Calculated properties

We ran DFT (r2SCAN) on a Si dangling bond (backed by three Si, a model of the Pb1 centre) near the interface of SiO2 on Si(001) (model 4) (0.8 Å into the Si from interface 2, Fermi level at the VBM of Si, against H2 molecules) (remark: one site in one model; not checked against measurements) and found that its E$_f$ from the H-passivated site, q = +1 is 1.29 eV, its E$_f$ from the H-passivated site, q = 0 is 1.00 eV and its E$_f$ from the H-passivated site, q = -1 is 1.79 eV.